[PW6B95-D3(BJ)//ωB97X-D3(BJ)] the gas-phase protolysis NbF5 + CH3OH → Nb(CH3O)F4 + HF (remark: the same calculation in ωB97M-V missed its lab check on activation energies): enthalpy of activation at 298 K (singlet pathway, from separated reactants) = 0.4 kJ mol⁻¹
[PBE0-D3(BJ)] the gas-phase reaction TeH(OH) → Te + H2O (remark: not checked against measurements; the products need a change of spin): enthalpy of activation at 298 K (one step) = 165.1 kJ mol⁻¹, activation entropy ΔS‡ at T = 298 K and p = 1 bar for a single step = -4 J/(mol K)
[CCSD(T)//PBE0-D3(BJ)] gas-phase reaction InH2(iBu) → InH + isobutane (remark: not checked against measurements): enthalpy of activation at 298 K (one step) = 200.5 kJ mol⁻¹
[ωB97M-V//ωB97X-D3(BJ)] the gas-phase reaction Ru(C2H5)Cp(CO)2 + C6H5OH → Ru(OC6H5)(C2H5)(CO)2 + CpH, second reactant: a molecular model of a phenolic hydroxyl; surface modeled: an oxidised carbon mask, or a resist (remark: not checked against measurements; the saddle lies below the separated products; part of the path wasn't followed, so the barrier may be higher): enthalpy of activation at 298 K (singlet pathway, from separated reactants) = 123.0 kJ mol⁻¹
[rev-vdW-DF2//PBE0-D3(BJ)] gas-phase reaction AlH(CH3)F → AlF + CH4 (remark: the same calculation in ωB97M-V missed its lab check on main-group barriers): activation enthalpy at 298 K (one step) = 309.8 kJ mol⁻¹
[r2SCAN-D4//PBE0-D3(BJ)] the gas-phase reaction BMe2(OMe) → BHMe2 + HCHO (remark: not checked against measurements): enthalpy of activation at 298 K (one step) = 241.7 kJ mol⁻¹
[rev-vdW-DF2//PBE0-D3(BJ)] the gas-phase reaction AlH2(EtCp) → AlH + EtCpH, EtCpH: 1-ethylcyclopentadiene (remark: the same calculation in ωB97M-V missed its lab check on main-group barriers; the saddle lies below the separated products; a bond opens before this saddle, over an unknown barrier): activation enthalpy at 298 K (one step) = 170.5 kJ mol⁻¹
[PBE0-D3(BJ)] gas-phase reaction Hf(MeCp)2Me(OMe) + NH3 → Hf(MeCp)2(NH2)(OMe) + CH4 (remark: not checked against measurements; the barrier from the reactants' complex may be much higher): HTS − ΣH(separated reactants) at 298 K, one step = 92.4 kJ mol⁻¹, entropic term ΔS‡ of the one-step barrier at 298 K and 1 bar, measured from separated reactants = -167 J/(mol K)
[r2SCAN-D4//ωB97X-D3(BJ)] gas-phase abstraction Ta((CH3)3CN)(N(CH3)2)3 + H → Ta(CH3C(CH2)(CH3)N)(N(CH3)2)3 + H2 (remark: the same calculation in ωB97M-V missed its lab check on activation energies): enthalpy barrier at 298 K with respect to the free reactants on the doublet potential energy surface = 8.6 kJ mol⁻¹
[r2SCAN-D4//ωB97X-D3(BJ)] protonolysis reaction RuF5(g) + N2H4(g) → Ru(NH2NH)F4(g) + HF(g) (remark: the same calculation in ωB97M-V missed its lab check on activation energies): enthalpy of activation at 298 K relative to the separated reactants on the quartet path = -66.8 kJ mol⁻¹
[ωB97M(2)//ωB97M-V] gas-phase reaction Ta(OtBu)5 → Ta(OH)(OtBu)4 + Me2C=CH2 (remark: not checked against measurements): enthalpy of activation at 298 K (one step) = 200.3 kJ mol⁻¹
[ωB97M-V//PBE0-D3(BJ)] gas-phase reaction Co(EtCp)2 → Co + [CH3][CH2][C]1[CH][CH][CH][CH]1[CH]1[CH][CH][CH][C]1[CH2][CH3] (remark: this method missed its lab check on main-group barriers; the saddle lies below the separated products; spin-contaminated; a ground state's spin is unsure; a bond opens before this saddle, over an unknown barrier; the products need a change of spin): activation enthalpy at 298 K (one step) = 292.8 kJ mol⁻¹
[ωB97M-V//ωB97X-D3(BJ)] gas-phase reaction Si(CH3)3(N(CH3)2) + C6H5OH → Si(CH3)3(OC6H5) + HN(CH3)2, second reactant: a molecular model of a phenolic hydroxyl; surface modeled: an oxidised carbon mask, or a resist (remark: not checked against measurements; part of the path wasn't followed, so the barrier may be higher): enthalpy of activation at 298 K (singlet pathway, from separated reactants) = 44.4 kJ mol⁻¹
[ωB97M-V//ωB97X-D3(BJ)] gas-phase oxidative addition CoCp(CO) + HI → CoHCpI(CO) (remark: this method missed its lab check on activation energies): enthalpy of activation at 298 K (triplet pathway, from separated reactants) = -6.1 kJ mol⁻¹
[PW6B95-D3(BJ)//ωB97X-D3(BJ)] gas-phase reaction WF6 + cyclo[NHSiH2NHSiH2] → W(NHSiH2NHSiH2F)F5, second reactant: a molecular model of a silazane ring of two Si; surface modeled: silicon nitride (remark: not checked against measurements; a structure keeps a stray imaginary mode): enthalpy of activation at 298 K (singlet pathway, from separated reactants) = -8.6 kJ mol⁻¹
[CCSD(T)//ωB97X-D3(BJ)] gas-phase ligand-exchange reaction TaF5 + SiH2I2 → TaF4I + SiH2FI (remark: not checked against measurements; its basis overbinds saddles with such heavy atoms, so the barrier is probably too low): enthalpy of activation at 298 K (singlet pathway, from separated reactants) = 39.3 kJ mol⁻¹
[ωB97M-V//PBE0-D3(BJ)] gas-phase reaction BMe2(O2CH) → BHMe2 + CO2 (remark: not checked against measurements): enthalpy of activation at 298 K (one step) = 143.7 kJ mol⁻¹, single-step barrier height in Gibbs free energy at 298 K and 1 bar = 140 kJ mol⁻¹, single-step barrier height in Gibbs free energy at 500 K and 1 bar = 138 kJ mol⁻¹, single-step barrier height in Gibbs free energy at 700 K and 1 bar = 136 kJ mol⁻¹
[PBE0-D3(BJ)//ωB97X-D3(BJ)] the gas-phase reaction SiCl(CH3)3 + Si(O)(OSiH3)3 → SiCl(CH2)(CH3)2 + Si(OH)(OSiH3)3, second reactant: a molecular model of a non-bridging oxygen, which is an Si-O radical; surface modeled: silica (remark: not checked against measurements): enthalpy barrier at 298 K with respect to the free reactants on the doublet potential energy surface = -30.2 kJ mol⁻¹
[r2SCAN-D4//PBE0-D3(BJ)] gas-phase reaction TaCl4(OEt) → TaHCl4 + MeCHO (remark: not checked against measurements; the saddle lies below the separated products): enthalpy of activation at 298 K (one step) = 180.9 kJ mol⁻¹
[ωB97M(2)//PBE0-D3(BJ)] the gas-phase reaction SiF4 + H2O → SiF3(OH) + HF (remark: not checked against measurements; the barrier from the reactants' complex may be much higher): HTS − ΣH(separated reactants) at 298 K, one step = 100.6 kJ mol⁻¹
[PBE0-D3(BJ)] the gas-phase reaction W(NMe2)6 + H2O → W(NMe2)5(OH) + HNMe2 (remark: not checked against measurements; the barrier from the reactants' complex may be much higher): HTS − ΣH(separated reactants) at 298 K, one step = 195.2 kJ mol⁻¹, entropic term ΔS‡ of the one-step barrier at 298 K and 1 bar, measured from separated reactants = -164 J/(mol K)
[optB88-vdW//PBE0-D3(BJ)] gas-phase reaction cyclo[CH(SiH3)CHCHCHCH] → CpH + SiH2 (remark: the same calculation in ωB97M-V missed its lab check on main-group barriers): activation enthalpy at 298 K (one step) = 248.8 kJ mol⁻¹
[CCSD(T)//PBE0-D3(BJ)] gas-phase reaction SiH3N(CH3)2 → HN(CH3)2 + SiH2 (remark: the same calculation in ωB97M-V missed its lab check on main-group barriers): activation enthalpy at 298 K (one step) = 276.2 kJ mol⁻¹
[ωB97M(2)//PBE0-D3(BJ)] gas-phase reaction SiF3(OEt) → SiHF3 + MeCHO (remark: not checked against measurements): enthalpy of activation at 298 K (one step) = 310.1 kJ mol⁻¹
[ωB97M-V//ωB97X-D3(BJ)] gas-phase reaction SiCl(CH3)3 + SiH3OSiOSiH3 → Si(CH3)3(SiCl(OSiH3)2), second reactant: a molecular model of a twofold Si, which is a silylene; surface modeled: silica (remark: not checked against measurements): enthalpy of activation at 298 K (singlet pathway, from separated reactants) = 64.5 kJ mol⁻¹
[r2SCAN-D4//PBE0-D3(BJ)] gas-phase reaction MoHBr4 → MoBr3 + HBr (remark: not checked against measurements; the products need a change of spin): enthalpy of activation at 298 K (one step) = 128.9 kJ mol⁻¹
[PBE0-D3(BJ)//ωB97X-D3(BJ)] the gas-phase reaction CH3CH2OH + SiH(OSiH3)3 → H2 + Si(OSiH3)3(OCH2CH3), second reactant: a molecular model of a hydride; surface modeled: silica (remark: not checked against measurements): enthalpy of activation at 298 K (singlet pathway, from separated reactants) = 99.1 kJ mol⁻¹
[ωB97M(2)//PBE0-D3(BJ)] gas-phase reaction Ti(OEt)4 → TiH(OEt)3 + MeCHO (remark: not checked against measurements; the saddle lies below the separated products): enthalpy of activation at 298 K (one step) = 203.6 kJ mol⁻¹
[ωB97M(2)//PBE0-D3(BJ)] gas-phase reaction GaH2(OSiMe3) → GaH + SiMe3(OH) (remark: not checked against measurements): enthalpy of activation at 298 K (one step) = 243.3 kJ mol⁻¹
[ωB97M(2)//PBE0-D3(BJ)] gas-phase reaction PH2I → PH + HI (remark: not checked against measurements; the products need a change of spin): enthalpy of activation at 298 K (one step) = 283.8 kJ mol⁻¹
[r2SCAN-D4//PBE0-D3(BJ)] gas-phase reaction ZrCp2Me2 + H2O → ZrCp2Me(OH) + CH4 (remark: not checked against measurements; the barrier from the reactants' complex may be much higher): HTS − ΣH(separated reactants) at 298 K, one step = 8.4 kJ mol⁻¹
[rev-vdW-DF2//PBE0-D3(BJ)] the gas-phase reaction AlH(N(CH3)2)2 → AlH2(N(CH3)2) + CH3NCH2 (remark: the same calculation in ωB97M-V missed its lab check on main-group barriers): activation enthalpy at 298 K (one step) = 157.1 kJ mol⁻¹